Simulation summary

- an O vacancy near the interface of amorphous Al2O3 on amorphous InGaZn4O7, 0.4 Å into the amorphous Al2O3 from interface 2: DFT (r2SCAN) (remark: one site in one model; shallow levels aren't counted; a nearby site is lower; a lower state of another sort isn't counted; includes a wider rearrangement of the stack; a lower structure may be missing) thermodynamically stable charge state for all Fermi levels in the gap of amorphous InGaZn4O7 2 e
- interstitial H atom in the vicinity of the a-HfO2/a-InGaZn4O7 interface, within amorphous InGaZn4O7, 0.5 Å off interface 2, attached to 1 O in charge state q = +1, to 2 Zn in charge state q = -1: DFT (r2SCAN) (remark: one site in one model; shallow levels aren't counted) thermodynamically stable charge state for all Fermi levels in the gap of amorphous InGaZn4O7 1 e